First-principles data

formula; symmetry; system; functional; remark; result; observed
C1 N1 Nb1 V1; C2/m; at 12 GPa; PBEsol; -; density of states within about 0.2 eV of the Fermi energy 0.388 states/eV per atom; -
Mn1 Ni5 Rh1 Ta1; Pmmm; -; MS1; -; "density of states within about 0.2 eV of the Fermi energy 0.593 states/eV per atom; spin polarization near the Fermi level -37.98 %; maximum spin magnetic moment on a single atom 3.802 Bohr magnetons"; -
Hf2 N4 Ti1 Zr1; C2/m; +1.5% equibiaxial strain in (100); PBEsol; -; "density of states within about 0.2 eV of the Fermi energy 0.366 states/eV per atom; E_strained − E_unstrained 7.119 meV per atom; direction-averaged in-plane stress σip (positive for tension) 7.035 GPa"; -
Au2 In1 Sb1; P4/mmm; +1% uniaxial deformation along [100]; r²SCAN; -; "density of states within about 0.2 eV of the Fermi energy 0.373 states/eV per atom; mean carrier speed at the Fermi energy 11.10 10⁵ m/s"; -
C1 Ge6 Si3; R3m; -; r²SCAN; -; density of states within about 0.2 eV of the Fermi energy 0.052 states/eV per atom; -
Co1 Ga1 Rh1 Ti1; F-43m; -; HSE06; not the ground state; "density of states within about 0.2 eV of the Fermi energy 0.244 states/eV per atom; spin polarization near the Fermi level 99.48 %; Voigt–Reuss–Hill shear modulus 90.75 GPa; E_Hill 233.1 GPa; elastic stiffness coefficient c11 259.5 GPa; elastic stiffness coefficient c12 140.2 GPa"; -
Ir1 Mo1 Ta1 Ti1; F-43m; -; MS-B86bl; -; "density of states within about 0.2 eV of the Fermi energy 0.266 states/eV per atom; mean carrier speed at the Fermi energy 4.313 10⁵ m/s"; -
Co2 Ni1 Si5 Ti1; P3m1; -; LDA; -; density of states within about 0.2 eV of the Fermi energy 0.388 states/eV per atom; -
MnFeS2; P-4m2; -1% biaxial strain in the (001) plane; LDA; not the ground state; "density of states within about 0.2 eV of the Fermi energy 1.099 states/eV per atom; mean carrier speed at the Fermi energy 2.138 10⁵ m/s; spin polarization near the Fermi level -19.47 %; maximum spin magnetic moment on a single atom 0.237 Bohr magnetons"; -
Al3 Cr4; I4/mmm; -; TASK; doubtful; "density of states within about 0.2 eV of the Fermi energy 0.397 states/eV per atom; spin polarization near the Fermi level 24.86 %; maximum spin magnetic moment on a single atom 3.143 Bohr magnetons"; -
C1 Ga1 Hf1 Nb1; P-6m2; -; r²SCAN; -; "density of states within about 0.2 eV of the Fermi energy 0.281 states/eV per atom; Voigt–Reuss–Hill shear modulus 110.6 GPa; E_Hill 273.2 GPa; elastic stiffness coefficient c11 312.6 GPa; elastic stiffness coefficient c12 97.45 GPa; elastic stiffness coefficient c13 112.3 GPa"; -
Sc2RuRhCo4C2; I4/mmm; -; r²SCAN; -; "density of states within about 0.2 eV of the Fermi energy 0.469 states/eV per atom; spin polarization near the Fermi level 1.94 %; maximum spin magnetic moment on a single atom 1.263 Bohr magnetons"; -
Ca2Ir3As4; P4mm; +1.5% uniaxial strain along [001]; MS2; doubtful; density of states within about 0.2 eV of the Fermi energy 0.399 states/eV per atom; -
As1 Rh3 Zn2; P-3m1; keeping the Rh3Zn2Sb lattice; WC; -; density of states within about 0.2 eV of the Fermi energy 0.383 states/eV per atom; -
B27-titanium monoboride; -; -2.4% equibiaxial strain in (010); mBEEF; -; density of states within about 0.2 eV of the Fermi energy 0.452 states/eV per atom; -
Mo2 Ta1 Ti4 W2; C2/m; -; N12; -; density of states within about 0.2 eV of the Fermi energy 1.285 states/eV per atom; -
Ag1 In1 Sn2 Te4; P2/m; -1.5% equibiaxial strain in (100); rMS-RPBEl; -; density of states within about 0.2 eV of the Fermi energy 0.407 states/eV per atom; -
Pd1 Pt1 V6; Pm-3; -; AM05; -; density of states within about 0.2 eV of the Fermi energy 1.501 states/eV per atom; -
Ag1 Ca1 Co1 Si2; I-4m2; -; WC; -; "density of states within about 0.2 eV of the Fermi energy 0.699 states/eV per atom; spin polarization near the Fermi level -21.02 %; maximum spin magnetic moment on a single atom 0.787 Bohr magnetons"; -
Ge1 P1 Tl1; P3m1; -; PBEsol; -; "density of states within about 0.2 eV of the Fermi energy 0.044 states/eV per atom; Voigt–Reuss–Hill shear modulus 31.13 GPa; E_Hill 78.88 GPa; elastic stiffness coefficient c11 100.5 GPa; elastic stiffness coefficient c12 34.57 GPa; elastic stiffness coefficient c13 29.28 GPa"; -
C4 Ca1 Co4 Sr1; I422; keeping the SrCaCo4N4 lattice; r2SCAN+rVV10; -; density of states within about 0.2 eV of the Fermi energy 0.489 states/eV per atom; -
Mo1 Nb1 Se4; Cmm2; -; HSE06; -; density of states within about 0.2 eV of the Fermi energy 0.324 states/eV per atom; -
SeTe; C2/m; +1% biaxial strain in the (001) plane; r2SCAN+D3(BJ); -; "density of states within about 0.2 eV of the Fermi energy 0.287 states/eV per atom; mean carrier speed at the Fermi energy 7.921 10⁵ m/s; E_strained − E_unstrained 1.144 meV per atom; direction-averaged in-plane stress σip (positive for tension) 0.571 GPa"; -
Cr1 Fe1 Se6 Sr2; Fm-3m; -; PBEsol; -; "density of states within about 0.2 eV of the Fermi energy 0.931 states/eV per atom; spin polarization near the Fermi level 15.28 %; maximum spin magnetic moment on a single atom 2.789 Bohr magnetons"; -
Mn2Rh3P; P-3m1; -; TM; -; "density of states within about 0.2 eV of the Fermi energy 0.543 states/eV per atom; spin polarization near the Fermi level 9.13 %; maximum spin magnetic moment on a single atom 3.731 Bohr magnetons"; -
gadolinium copper oxide; I4/mmm; -1.6% uniaxial deformation along [100]; PBEsol; -; "density of states within about 0.2 eV of the Fermi energy 0.111 states/eV per atom; spin polarization near the Fermi level 11.34 %; maximum spin magnetic moment on a single atom 6.772 Bohr magnetons; E_strained − E_unstrained 2.106 meV per atom; uniaxial stress σ (positive in tension) -3.251 GPa"; -
Ag4 Ca1 Mg2; I4/mmm; -; PBEsol+U+SOC; doubtful; density of states within about 0.2 eV of the Fermi energy 0.344 states/eV per atom; -
titanium tritelluride; P2_1/m; -; r2SCAN+SOC; -; density of states within about 0.2 eV of the Fermi energy 0.338 states/eV per atom; -
Li1 Ni5 P1; P4/mmm; -; HSE06; doubtful: the cells may be in different spin or electronic states, so their differences needn't come from the stated change; "density of states within about 0.2 eV of the Fermi energy 0.301 states/eV per atom; spin polarization near the Fermi level -20.17 %; maximum spin magnetic moment on a single atom 0.934 Bohr magnetons"; -
Ta1 W4; I4/m; -; HSE06; -; "density of states within about 0.2 eV of the Fermi energy 0.295 states/eV per atom; Voigt–Reuss–Hill shear modulus 140.6 GPa; E_Hill 365.4 GPa; elastic stiffness coefficient c11 496.4 GPa; elastic stiffness coefficient c12 221.0 GPa; elastic stiffness coefficient c13 194.2 GPa"; Ta0.2W0.8 (alloy, Im-3m): Young's modulus 321 GPa (polycrystal, powder metallurgy, read from smoothed curve)
VTi2Si2C5; P3m1; on the lattice of NbTi2Si2C5; AM05; -; "density of states within about 0.2 eV of the Fermi energy 0.539 states/eV per atom; spin polarization near the Fermi level 20.65 %; maximum spin magnetic moment on a single atom 0.290 Bohr magnetons"; -
Co1 Cu4 In1; F-43m; -; PBEsol; -; "density of states within about 0.2 eV of the Fermi energy 0.781 states/eV per atom; spin polarization near the Fermi level -51.07 %; maximum spin magnetic moment on a single atom 1.087 Bohr magnetons"; -